First-principles data

According to rev-vdW-DF2, the cleavage reaction N2H4(a) → 2 NH2(a) on the (CH3)3CN-covered Mo(110) facet (1.7 (CH3)3CN per square nanometre) (supercell area of 1.75 nm²) (remark: this method missed its lab check on clean surfaces' barriers; any barrier to entering the layer is left out) has an energy of the transition state relative to the gas-phase reactant of -1.41 eV.
At the rev-vdW-DF2 level, N2H4* dissociation to NH2NH* + H* on NH/Rh(111) with 4.0 NH species/nm² (supercell area of 1.01 nm²) (remark: this method missed its lab check on clean surfaces' barriers; any barrier to entering the layer is left out) shows an energy of the transition state relative to the gas-phase reactant of -0.40 eV.
At the RPBE//rev-vdW-DF2 level, the surface reaction cyclo[CH(CH3)CH2CH2CH2CH2](ads) → cyclo[C(CH3)CH2CH2CH2CH2](ads) + H(ads) on Ru(0001) shows an energy of the transition state relative to the gas-phase reactant of 1.64 eV.
According to RPBE//rev-vdW-DF2, the surface reaction CH3CH(CH3)OH_ads → CH3CH(CH3)O_ads + H_ads on Ir(111) with 11.6 × 10¹⁴ cm⁻² of preadsorbed F (supercell area of 1.03 nm²) (remark: any barrier to entering the layer is left out) has an energy of the transition state relative to the gas-phase reactant of 0.72 eV.
According to optB88-vdW//rev-vdW-DF2, the reaction SiCl4* → SiCl3* + Cl* on Si-terminated tetragonal MoSi2(112) precovered with 7.3 N per nm² (1.24 nm² cell) (remark: the same calculation in rev-vdW-DF2 missed its lab check on clean surfaces' barriers; the layer has a lower arrangement that the search missed; the surface itself rearranges; may include a further rebuilding of the surface) has an energy of the transition state relative to the gas-phase reactant of 0.06 eV and an energy of the transition state less that on the clean surface, both relative to the gas of -0.30 eV.
At the RPBE//rev-vdW-DF2 level, the reaction TiCl4* → TiCl3* + Cl* on Si-terminated C54-TiSi2(111) precovered with 5.9 Cl per nm² (supercell area of 1.36 nm²) (remark: the surface itself rearranges) shows an energy of the transition state relative to the gas-phase reactant of 1.96 eV and an energy of the transition state less that on the clean surface, both relative to the gas of 1.33 eV.